{"formula": "PbCa2GeCl8", "sg": "P2/m, no. 10", "xc": "r2SCAN+rVV10", "splitting of the top two valence bands [eV]": 0.35}
{"formula": "Nb4TaC5", "sg": "Immm, no. 71", "xc": "r²SCAN", "λ_dip (reflectance) [nm]": 440, "reflectance R(λ_dip) [%]": 33}
{"formula": "TlOBr", "sg": "Pmmn", "xc": "r²SCAN", "band gap E_g neglecting spin-orbit coupling (r2SCAN) [eV]": 1.03}
{"formula": "K3Ag2PdF9", "sg": "P-3m1", "xc": "r²SCAN", "conduction-band density-of-states effective mass [m_0]": 1.7, "effective density of states for electrons at T = 300 K [cm^-3]": 5.4e+19, "E_CB2 − E_CB1 [eV]": 0.53, "effective hole mass [m_0]": 0.54, "hole DOS mass m_dh [m_0]": 4.7, "valence band effective density of states N_v at 300 K [cm^-3]": 2.6e+20}